Simulation summary

BeAg2SiO4 (space group I-4); DFT (r2SCAN); enthalpy of formation -1.94 eV/atom
CoPdRh2 (space group I-4m2); SevenNet-l3i5 (machine-learned potential); elastic tensor component C11 214.6 GPa; elastic tensor component C12 218.5 GPa; elastic tensor component C13 181.4 GPa; elastic tensor component C33 281.5 GPa; elastic tensor component C44 99.38 GPa